First-principles data

At the r2SCAN0 level, KPb2PCl2 in P-6m2 (at 2 GPa) shows a computed smallest direct gap of 1.877 eV.